- CuPtAgAl (F-43m): BLYP formation enthalpy -0.35 eV atom⁻¹